Computed values

According to r2SCAN, Ag2Sr [Imma] has a phonon-limited resistivity at 300 K of 10.2 μΩ cm.
At the r2SCAN level, Cs3HTe [Pm-3m] shows an energy of formation of -0.86 eV/atom.